Simulation summary

Crystal; System; Functional; Remark; Result
gaseous Al(MeCp)Me2; name: dimethyl(methylcyclopentadienyl)aluminium; ωB97M-V//ωB97X-D3(BJ); not checked against measurements; "VIE 7.95 eV; adiabatic ionisation potential (AIP) 7.64 eV"
gaseous Mn(OH)2; name: dihydroxomanganese; ωB97M-V//ωB97X-D3(BJ); not checked against measurements; "VIE 9.95 eV; adiabatic ionisation potential (AIP) 9.26 eV; vertical electron affinity (VEA) 0.72 eV; adiabatic electron affinity (AEA) 0.86 eV; vertical photodetachment energy of the anion 0.99 eV"
gaseous SnF3I; name: trifluoroiodotin; PBE0-D3(BJ)//ωB97X-D3(BJ); not checked against measurements; "VIE 11.10 eV; adiabatic ionisation potential (AIP) 10.60 eV; adiabatic electron affinity (AEA) 2.70 eV"
gaseous HfCl2(OMe); name: dichloro(methoxo)hafnium; CCSD(T)//ωB97X-D3(BJ); not checked against measurements; "VIE 7.36 eV; adiabatic ionisation potential (AIP) 7.14 eV; vertical electron affinity (VEA) 1.02 eV; adiabatic electron affinity (AEA) 1.07 eV; vertical photodetachment energy of the anion 1.14 eV"
gaseous Se(OH)2; name: dihydroxoselenium; CCSD(T)//ωB97X-D3(BJ); not checked against measurements; "VIE 9.21 eV; adiabatic ionisation potential (AIP) 8.83 eV; adiabatic electron affinity (AEA) 0.64 eV; vertical photodetachment energy of the anion 2.58 eV"
gaseous SbH(NHMe)2; name: hydridobis(methylamido)antimony; r2SCAN-D4//ωB97X-D3(BJ); not checked against measurements; "VIE 7.73 eV; adiabatic ionisation potential (AIP) 7.45 eV"
gaseous TaF5(NCMe); name: (acetonitrile)pentafluorotantalum; B2GP-PLYP-D3(BJ)//ωB97X-D3(BJ); "not checked against measurements; an electronic state is unsure"; VIE 13.96 eV
gaseous YCl3(NH3); name: amminetrichloroyttrium; CCSD(T)//ωB97X-D3(BJ); not checked against measurements; "VIE 11.11 eV; adiabatic ionisation potential (AIP) 10.16 eV; vertical electron affinity (VEA) 0.37 eV; adiabatic electron affinity (AEA) 0.62 eV; vertical photodetachment energy of the anion 1.27 eV"